At the GGA-PBEsol level, AlCu<sub>3</sub>FePd<sub>3</sub> (P-4m2) (+2.4% (001) biaxial strain, out-of-plane dimension fixed) shows a density of states within about 0.2 eV of the Fermi level of 0.668 states/eV per atom, a spin polarisation near the Fermi level of -63.08 %, a largest spin moment on one atom of 3.147 μB and a mean in-plane stress, positive in tension of 8.038 GPa.
According to CHGNet 0.3.0 (machine-learned potential), 39R-SiC (R3m) (+0.75% uniaxial strain along [0001]) has an energy relative to the unstrained cell of 0.326 meV/atom and a uniaxial stress, positive in tension of 1.444 GPa.
At the PET-OMat-S (machine-learned potential) level, CN<sub>2</sub>Ti<sub>2</sub>Zr (P3m1) (uniaxially strained by -1% along [1-100]) shows an energy relative to the unstrained cell of 1.232 meV/atom and a uniaxial stress, positive in tension of -3.734 GPa.
At the SevenNet-l3i5 (machine-learned potential) level, EuCoPdAl9 (P-6m2) (remark: without LO-TO splitting) shows a top optical phonon of 449 cm⁻¹.
At the PBE+U level, SrFe5O8 (P4/m) shows a net moment of 0.00 μB per atom.
According to optB88-vdW, ordered MoS<sub>0.5</sub>Se<sub>1.5</sub> (P3m1) has an energy of formation of -0.76 eV per atom.
According to PBE0@PBE, ordered Ge<sub>1.5</sub>Si<sub>1.5</sub>N<sub>4</sub> (C2) (+2% (010) biaxial strain, out-of-plane dimension fixed) has a calculated smallest direct gap of 4.854 eV.
According to HSE06@PBE, ordered GeS<sub>0.25</sub>Se<sub>0.75</sub> (Pm) (biaxially strained by +2% in the (001) plane) has a calculated smallest direct gap of 1.630 eV.
At the PET-OMat-S (machine-learned potential) level, Mg5Zn3SSe7 (R3m) shows a bulk modulus of 49 GPa.
At the HSE06@PBE level, P<sub>4</sub>TlY<sub>3</sub>Zn (P-43m) (biaxially strained by -0.8% in the (001) plane) shows a calculated band gap of 1.43 eV.
According to LDA, As<sub>3</sub>I<sub>3</sub>P<sub>2</sub>Ti<sub>2</sub> (Cm) has a density of states within about 0.2 eV of the Fermi level of 0.402 states/eV per atom.
When ZrN (Fm-3m) is measured, the C44 is 138 GPa (rock salt), the Poisson's ratio is 0.25 and the Debye temperature is 515 K (calorimetric). According to optB88-vdW, cubic zirconium nitride has an elastic constant C44 of 112.3 GPa, a Poisson's ratio (Hill average) of 0.252, a longitudinal speed of sound in a polycrystal of 7.809 km/s, a transverse speed of sound in a polycrystal of 4.499 km/s and an elastic Debye temperature of 645.6 K.
At the LDA level, ordered CuGa<sub>0.5</sub>Al<sub>0.5</sub>O<sub>2</sub> (P-3m1) (biaxially strained by -1% in the (0001) plane) (remark: doubtful) shows a hole mass (harmonic mean over directions) of 1.384 m_e.
At the GGA-PBEsol level, Ag<sub>2</sub>NiPdSn<sub>4</sub> (P-3m1) shows a volume of 20.1 Å³ per atom.
At the PBEsol0 level, Al<sub>3</sub>AsNP (P3m1) shows a calculated band gap of 0.42 eV.
According to GGA-PBE, a free-standing 2D crystal of ordered TiCl<sub>1.5</sub>Br<sub>1.5</sub> (remark: without LO-TO splitting) has a top optical phonon of 338 cm⁻¹.
At the LDA level, ordered Mn<sub>3</sub>Al<sub>0.5</sub>Ga<sub>0.5</sub>C (Fm-3m) (treated as non-magnetic) shows a density of states within about 0.2 eV of the Fermi level of 1.821 states/eV per atom.
At the MACE-MPA-0 (machine-learned potential) level, Pd4PtGe (P-6m2) (remark: without LO-TO splitting) shows a top optical phonon of 212 cm⁻¹.
According to GGA-PBE, AgAl<sub>3</sub> (Cmmm) (uniaxially strained by +1.6% along [010]) has a volume of 17.0 Å³ per atom.
At the SCAN level, Hf4Ti3N7 (C2/m) shows a calculated band gap of 0.00 eV.
According to GGA-PBE, Ga<sub>2</sub>N<sub>3</sub>Y (P-3m1) has a volume of 11.4 Å³ per atom.
According to GGA-PBE, ordered Cd<sub>0.25</sub>Hg<sub>0.25</sub>Zn<sub>0.5</sub>Se (P3m1) (biaxially strained by -1% in the (11-20) plane) (remark: doubtful: the gap is so narrow that the bands may be crossed or inverted) has a calculated band gap of 0.08 eV.
At the GGA-PBEsol level, Al<sub>2</sub>Mg (P-3m1) shows a density of states within about 0.2 eV of the Fermi level of 0.361 states/eV per atom and a mean Fermi velocity of 11.60 10⁵ m/s.
At the GGA-PBEsol level, Ni3Si (Pm-3m) shows a volume of 10.4 Å³ per atom.
At the rigid-ion Morse (force field) level, Fe<sub>4</sub>MgNiO<sub>8</sub> (R3m) (-2.4% (0001) biaxial strain, out-of-plane dimension fixed) (remark: not the ground state) shows an energy relative to the unstrained cell of 17.31 meV/atom and a mean in-plane stress, positive in tension of -12.02 GPa.
At the r2SCAN+rVV10 level, ordered Sn<sub>0.5</sub>Ge<sub>1.5</sub>SiN<sub>4</sub> (Pm) shows a mean electron mass of 0.31 electron masses.
According to LDA, GaNaSSe (R3m) has a volume of 19.5 Å³ per atom.
According to PET-OMAD-S (machine-learned potential), In<sub>2</sub>PPt<sub>8</sub> (P4/mmm) has an elastic constant C44 of 54.15 GPa, a Poisson's ratio (Hill average) of 0.371, a longitudinal speed of sound in a polycrystal of 4.079 km/s, a transverse speed of sound in a polycrystal of 1.845 km/s and an elastic Debye temperature of 247.5 K.
According to HSE06@PBE, GeI<sub>3</sub>Na (R3m) has a calculated smallest direct gap of 1.455 eV.
At the GGA-PBEsol level, IrO<sub>4</sub>Ti (Cmmm) shows a density of states within about 0.2 eV of the Fermi level of 0.368 states/eV per atom, a shear modulus (Hill average) of 99.90 GPa, a Young's modulus (Hill average) of 265.8 GPa, a Poisson's ratio (Hill average) of 0.330, a longitudinal speed of sound in a polycrystal of 7.019 km/s and a transverse speed of sound in a polycrystal of 3.532 km/s.
At the GGA-PBE level, O<sub>4</sub>TiW (Cmmm) (applied [010]–[100] shear of +3%) shows a density of states within about 0.2 eV of the Fermi level of 0.639 states/eV per atom, an energy relative to the unstrained cell of 1.326 meV/atom and a shear stress of 1.403 GPa.
At the GGA-PBE level, CuO<sub>4</sub>SmY (I4mm) shows a volume of 12.9 Å³ per atom.